Simulation summary

V₂Ir₃Zn [P4/mmm, No. 123], neutral point defect Zn_V, 24-site supercell; SOGGA; DOS within ~0.4 eV of E_F: 0.741 states/eV per atom
NbCo3Ni3Al [Amm2], Ga substituting for Al, 1 in 4; GGA-PBEsol; ΔE_sub: 0.6 eV
RaHfO₃ [Pm3̄m, No. 221], neutral point defect Oᵢ, 35-site supercell; GGA-PBEsol; total spin moment m_s of the cell: 2 Bohr magnetons; largest atomic spin magnetic moment: 0.980 Bohr magnetons
Pb2CdSnTe4 [P4mm], (110) surface, 6.3 Å film; r²SCAN; calculated direct gap E_g,dir: 0.809 eV
AgNi₂VS₄ [P4̄2m, No. 111], point defect Cd_V, on 1 of 4 sublattice sites; GGA-PBEsol; DOS within ~0.4 eV of E_F: 0.798 states/eV per atom; total spin moment m_s of the cell: 0.000 Bohr magnetons; largest atomic spin magnetic moment: 0.000 Bohr magnetons
Mg2Pd2In3 [C2/m], (100) surface, 9.1 Å film; GGA-PBEsol; vacuum work function: 4.0 eV
ScMnFe₄ [F4̄3m, No. 216]; r²SCAN; DOS within ~0.4 eV of E_F: 1.119 states/eV per atom; spin polarization near E_F: -59.84 %; largest atomic spin magnetic moment: 3.845 Bohr magnetons
WMoCu₂Al₈ [P312, No. 149]; r2SCAN+SOC; DOS within ~0.4 eV of E_F: 0.538 states/eV per atom
ZrCoPt₂, (100)-oriented film, ~8 Å slab cut parallel to {110} of the tetragonal parent structure, with Fe occupying the outermost Co sites; GGA-PBEsol; average nearest-neighbor distance ⟨d_NN⟩: 2.665 angstrom; out-of-plane distance between the outermost atoms: 6.092 angstrom; nearest-neighbour distance from a substitution site to the rest of the slab: 2.694 angstrom
Ba₅Bi₂P [P1̄, No. 2], neutral point defect V_Ba (13-fold site), 32-atom cell, μ_i = μ_i(pure element); rev-vdW-DF2 (remark: doubtful: it includes the strain energy of another functional's geometry); E_form: 0.6 eV
filled skutterudite ThFe₄P₁₂, neutral point defect V_Fe, 34-atom cell, μ_i = μ_i(pure element); MACE-MPA-0 (machine-learned potential); E_form: 3.9 eV
Ag2V3S6Se [P-62m], (10-10) surface, 14.1 Å film; r²SCAN; surface energy: 1.0 J m-2